First-principles data

crystal	symmetry	system	theory	result
monoclinic GaIn3P2As2	Cm	(010) slab, 8.3 Å thick film	PBEsol	electron affinity χ 3.94 eV
rhombohedral WSSe	R3m	2D sheet, 2-layer	PBE+D3(BJ)	harmonic mean of the directional hole effective masses 1.155 m_e